Computed values

| Crystal | Symmetry | Case | Functional | Remark | Result |
|---|---|---|---|---|---|
| Na2Ga2GeSe6 | Fdd2 | neutral V_Na, 44-atom cell | DFT-r2SCAN | - | net spin magnetization integrated over the cell 1 Bohr magnetons; largest atomic spin magnetic moment 0.362 Bohr magnetons |
| Bi2Se3O10 | C2/c | Te substituting for Bi, 1 in 4 | optB86b-vdW | - | net spin magnetization integrated over the cell 1 Bohr magnetons; largest atomic spin magnetic moment 0.405 Bohr magnetons |
| RaMg2S3 | Immm | As_S (6-fold site), 1 in 27 | DFT-HSE06 | - | net spin magnetization integrated over the cell 1 Bohr magnetons; largest atomic spin magnetic moment 0.439 Bohr magnetons |
| MgTl2SnS4 | I-42m | Sb substituting for Sn, 1 in 4 | DFT-PBEsol | doubtful: the moment doesn't fit the electron count, so bands are partly filled on this k-mesh | net spin magnetization integrated over the cell 0.870 Bohr magnetons; largest atomic spin magnetic moment 0.123 Bohr magnetons |
| MgZrTiO5 | Cmc21 | Nb substituting for Ti, 1 in 6 | DFT-r2SCAN | doubtful: two programs disagree under PBEsol | net spin magnetization integrated over the cell 0.479 Bohr magnetons |
| MgZn5SSe5 | Pm | P substituting for Se (site 5 of 5), 1 in 10 | EV93 | doubtful: the moment doesn't fit the electron count, so bands are partly filled on this k-mesh | net spin magnetization integrated over the cell 0.545 Bohr magnetons; largest atomic spin magnetic moment 0.104 Bohr magnetons |
| Mg2Zn5Te7 | Imm2 | neutral V_Mg, 28-atom cell | DFT-PBEsol | doubtful | net spin magnetization integrated over the cell 0.144 Bohr magnetons; largest atomic spin magnetic moment 0.038 Bohr magnetons |
| MgLa2SiO6 | I4/m | Li_Mg, 1 in 4 | DFT-PBEsol | doubtful: the moment doesn't fit the electron count, so bands are partly filled on this k-mesh | net spin magnetization integrated over the cell 0.602 Bohr magnetons; largest atomic spin magnetic moment 0.032 Bohr magnetons |
| FrCdCl3 | P63/mmc | Se substituting for Cl, 1 in 18 | EV93 | - | net spin magnetization integrated over the cell 1 Bohr magnetons; largest atomic spin magnetic moment 0.547 Bohr magnetons |
| In3Al5N8 | Cm | Mg_Al (site 4 of 5), 1 in 10 | DFT (LDA) | doubtful | net spin magnetization integrated over the cell 0.306 Bohr magnetons; largest atomic spin magnetic moment 0.097 Bohr magnetons |
| GaAl2As3 | Pm | neutral V_As (site 1 of 6), 24-atom cell | DFT-PBEsol | doubtful | net spin magnetization integrated over the cell 0.257 Bohr magnetons; largest atomic spin magnetic moment 0.025 Bohr magnetons |
| ScAlN2 | P2/m | neutral V_Sc (site 1 of 2), 24-atom cell | DFT-r2SCAN | doubtful: the moment doesn't fit the electron count, so bands are partly filled on this k-mesh | net spin magnetization integrated over the cell 2.63 Bohr magnetons; largest atomic spin magnetic moment 0.406 Bohr magnetons |
| Zn3S2Se | Cmc2_1 | In_Zn (site 3 of 3), 8.33% In | DFT-HSE06 | doubtful | net spin magnetization integrated over the cell 0.000 Bohr magnetons; largest atomic spin magnetic moment 0.000 Bohr magnetons |
| zincblende ZnS | F-43m | Rh_Zn, 6.25% Rh | DFT-r2SCAN | - | net spin magnetization integrated over the cell 3 Bohr magnetons; largest atomic spin magnetic moment 1.730 Bohr magnetons |
| wolframite-type MgWO4 | P2/c | Si_W, 1 in 4 | PBEsol+SOC | - | net spin magnetization integrated over the cell 1.999 Bohr magnetons; largest atomic spin magnetic moment 0.521 Bohr magnetons; maximum on-site orbital magnetic moment (absolute value) 0.003 Bohr magnetons |
| Y2Ni2O7 | Fd-3m | neutral V_Y, 44-atom cell | optPBE-vdW | - | net spin magnetization integrated over the cell 3 Bohr magnetons; largest atomic spin magnetic moment 0.348 Bohr magnetons |
| Ba2WO3F4 | Cc | P_O (site 2 of 3), 1 in 12 | r2SCAN+D3(BJ)-ATM | - | net spin magnetization integrated over the cell 1 Bohr magnetons; largest atomic spin magnetic moment 0.439 Bohr magnetons |
| RbHSeO4 | P1 | F_O (site 5 of 12), 8.33% F | DFT-r2SCAN | - | net spin magnetization integrated over the cell 1 Bohr magnetons; largest atomic spin magnetic moment 0.221 Bohr magnetons |
| BaOsCoO6 | P312 | neutral F interstitial, 27-atom cell | DFT-PBEsol | - | net spin magnetization integrated over the cell 2 Bohr magnetons; largest atomic spin magnetic moment 0.386 Bohr magnetons |
| chalcopyrite MgSiP2 | I-42d | Ir substituting for Mg, 1 in 10 | AK13 | - | net spin magnetization integrated over the cell 0.999 Bohr magnetons; largest atomic spin magnetic moment 0.456 Bohr magnetons |
| Ga2AlPAs2 | P3m1 | neutral V_Al (next to 1 As and 3 P), 48-atom cell | DFT-r2SCAN | doubtful: the moment doesn't fit the electron count, so bands are partly filled on this k-mesh | net spin magnetization integrated over the cell 1.665 Bohr magnetons; largest atomic spin magnetic moment 0.251 Bohr magnetons |
| Mo2VReTe8 | Imm2 | neutral Mo_i, 24-atom cell | DFT-r2SCAN | doubtful: the moment doesn't fit the electron count, so bands are partly filled on this k-mesh | net spin magnetization integrated over the cell 1 Bohr magnetons; largest atomic spin magnetic moment 1.488 Bohr magnetons |
| demicheleite-(Cl) (BiSCl) | - | Sb_S, 12.5% Sb | rev-vdW-DF2 | doubtful: it relaxed to a cell whose proportions differ from the given one's by over 8% | net spin magnetization integrated over the cell 0.998 Bohr magnetons; largest atomic spin magnetic moment 0.168 Bohr magnetons |
| CaTlTeI | - | Se substituting for I in a sheet, 1 in 9 | DFT-r2SCAN | - | net spin magnetization integrated over the cell 1 Bohr magnetons; largest atomic spin magnetic moment 0.510 Bohr magnetons |
| MgO2 | Pa-3 | In substituting for Mg, 6.25% In | rev-vdW-DF2 | - | net spin magnetization integrated over the cell 0.999 Bohr magnetons; largest atomic spin magnetic moment 0.398 Bohr magnetons |
| Li2MgBr4 | Cmmm | Bi_Mg, 1 in 8 | DFT-r2SCAN | - | net spin magnetization integrated over the cell 1 Bohr magnetons |
| CaSiN2 | I-42d | Bi_Si, 1 in 16 | DFT (LDA) | - | net spin magnetization integrated over the cell 1 Bohr magnetons; largest atomic spin magnetic moment 0.179 Bohr magnetons |
| ZrRu2Sn | P4/mmm | neutral Zr_Ru, 32-atom cell | DFT-r2SCAN | doubtful: the moment doesn't fit the electron count, so bands are partly filled on this k-mesh | net spin magnetization integrated over the cell 1.04 Bohr magnetons; largest atomic spin magnetic moment 0.505 Bohr magnetons |
| Sr4FeSbO8 | Cmmm | neutral V_Sr (site 2 of 2), 28-atom cell | DFT-r2SCAN | not the ground state | net spin magnetization integrated over the cell 8 Bohr magnetons; largest atomic spin magnetic moment 3.265 Bohr magnetons |
| KMnCO3F | P-6c2 | neutral K vacancy, 42-atom cell | TM | not the ground state | net spin magnetization integrated over the cell 29 Bohr magnetons; largest atomic spin magnetic moment 4.385 Bohr magnetons |
| InAlSe3 | Cc | Ti_In, 1 in 6 | rVV10 | - | net spin magnetization integrated over the cell 0.926 Bohr magnetons; largest atomic spin magnetic moment 0.684 Bohr magnetons |
| Gd2Ti2O7 pyrochlore | - | Ta_Ti, 1 in 8 | TASK | doubtful | net spin magnetization integrated over the cell 56.02 Bohr magnetons; largest atomic spin magnetic moment 6.746 Bohr magnetons |